Calculated properties

We ran r2SCAN on ZnAu in P4/mmm (on the lattice of TaAu) and found that its Debye temperature from elastic constants is 115.1 K.
We ran PBEsol on CuSnCl3 in Pm and found that its Debye temperature from elastic constants is 156.7 K.
When La4SnAsTe2 in P2/m is calculated with PBEsol, the Debye temperature from elastic constants is 231.4 K.
When MnAuNiAl in Pmmm is calculated with LDA (remark: not the ground state), the Debye temperature from elastic constants is 370.7 K.
We ran MACE-MPA-0 (machine-learned potential) on Mg2GdCu in I4/mmm and found that its Debye temperature from elastic constants is 198.8 K.
We ran PBEsol on In3S4 in Cmmm (with the lattice vectors of Sc3S4) and found that its Debye temperature from elastic constants is 358.0 K.
We ran PBEsol on NaLuTe2 in P63/mmc and found that its Debye temperature from elastic constants is 168.8 K.
We ran PBEsol on Y3ScAl4O12 in Pm and found that its Debye temperature from elastic constants is 738.9 K.
When SrPbSSe in R3m is calculated with r2SCAN, the Debye temperature from elastic constants is 243.1 K.
We ran MACE-MPA-0 (machine-learned potential) on MoPt3 in Pmmm and found that its Debye temperature from elastic constants is 332.9 K.
When NbPtGe in Pnma is calculated with PBEsol, the Debye temperature from elastic constants is 303.3 K.
We ran HSE06 on AuScO2 in R-3m (with the lattice vectors of AgScO2) and found that its Debye temperature from elastic constants is 351.6 K.
We ran r2SCAN on gallium vanadate in Cmmm (with the lattice vectors of GaTaO4) and found that its Debye temperature from elastic constants is 628.7 K.
We ran PBEsol on TaSn2 in Fddd and found that its Debye temperature from elastic constants is 275.3 K.
We ran SevenNet-0 (machine-learned potential) on VPd2Au in Cmcm (remark: not the ground state) and found that its Debye temperature from elastic constants is 251.5 K.
When ZnCoO2 in Pmmm is calculated with rigid-ion Morse (force field) (remark: doubtful), the Debye temperature from elastic constants is 603.2 K.